DFT results

| Crystal | Space group | Theory | Result |
|---|---|---|---|
| Zr₂Cu₇ intermetallic | #12 | r²SCAN | bare plasma frequency ωpl 3.60 eV; rms band velocity at the Fermi level 3.30 ×10⁵ m/s; bulk resistivity × electron mean free path 13.5 ×10⁻¹⁶ Ω m²; lowest plasma frequency ωp 3.20 eV; largest principal plasma frequency 4.13 eV; ρλ along the most favorable axis 10.6 ×10⁻¹⁶ Ω m² |
| PdRuO4 | Cmmm | r²SCAN | resistivity × MFP, worst axis 32.2 ×10⁻¹⁶ Ω m² |
| Zr₂V₃Si (zirconium vanadium silicide) | #194 | r²SCAN | heat of formation -0.32 eV/atom |
| Mn(SO4)2·2H2O | P-1 | r2SCAN+U+rVV10 shifted to the HSE06 gap | direct-transition absorption onset at α = 1 × 10⁴ cm⁻¹ 3.11 eV; calculated offset of the absorption onset above the band gap 0.05 eV; direct-transition absorption onset at α = 10 × 10⁴ cm⁻¹ 3.32 eV; direct-transition absorption coefficient α(589 nm) 0.00 per μm; photovoltaic efficiency limit of a 0.5 μm film from direct optical transitions 3.4 % |
| silver(II) sulfate | #62 | r²SCAN | mean Ag Bader volume 15.7 Å3; mean S Bader volume 3.6 Å3; mean O Bader volume 15.0 Å3 |
| Ag₃RhF₆ (silver rhodium fluoride) | #12 | HSE | calculated band gap 2.68 eV |
| RbBeTiTe₃ (rubidium beryllium titanium telluride) | #11 | r2SCAN+rVV10 | mean Rb Bader volume 28.6 Å3; mean Be Bader volume 3.0 Å3; mean Ti Bader volume 12.0 Å3; mean Te Bader volume 44.2 Å3 |
| Zn₄AsPI₂ | #82 | r2SCAN+rVV10 | 3d orbital population per Zn atom (occupied states) 10; DOS-weighted average of E − E_VBM over occupied Zn 3d states -6.55 eV; 4s orbital population per As atom (occupied states) 1.8; DOS-weighted average of E − E_VBM over occupied As 4s states -10.28 eV; 4p orbital population per As atom (occupied states) 4.7; DOS-weighted average of E − E_VBM over occupied As 4p states -1.78 eV |
| BiMgO₂F | #99 | r²SCAN | hole eff. mass (ab plane) 1.3 m_0; hole effective mass along the c axis 6.1 m_0 |
| yavapaiite (potassium iron(III) sulfate) | - | GW (G0W0 from r2SCAN) | calculated minimum direct band gap 4.36 eV; calculated band gap including spin-orbit coupling 4.28 eV; QP weight at the VBM 0.72; QP renormalization factor Z_CBM 0.63 |
| BaCaAs₂ (barium calcium arsenide) | #189 | r2SCAN+rVV10 | size of the Ca NMR quadrupolar coupling CQ 1.06 MHz; highest ν_NQR(Ca) 0.218 MHz |
| Ni₂TiS₃ (nickel titanium sulfide) | #11 | r2SCAN+rVV10 | 3d orbital population per Ni atom (occupied states) 8.7; occupied Ni 3d band center relative to the Fermi level -2.12 eV; 3d orbital population per Ti atom (occupied states) 2.9; occupied Ti 3d band center relative to the Fermi level -2.86 eV; 3p orbital population per S atom (occupied states) 4.6; occupied S 3p band center relative to the Fermi level -4.20 eV |
| Ir₃Zn intermetallic | #44 | r²SCAN | volume-normalised absorption cross-section of a small spherical particle in water over 400–700 nm 9.5 μm²/μm³; volume-normalised absorption cross-section of a small spherical particle in water over 700–1350 nm 2.9 μm²/μm³ |
| Ti2(SO4)3 | P-1 | r2SCAN+U | stiffness coefficient c11 60.7 GPa; stiffness coefficient c12 15.7 GPa; stiffness coefficient c13 32.3 GPa; stiffness coefficient c22 82.9 GPa; stiffness coefficient c23 38.1 GPa; stiffness coefficient c33 68.6 GPa |
| VMnNi₆ intermetallic | #123 | r²SCAN | absorptive part of the interband relative permittivity at 3 eV 17; absorptive part of the interband relative permittivity at 5 eV 5.7 |
| Au₂Zn₂Al intermetallic | #59 | r²SCAN | bulk modulus B 107 GPa |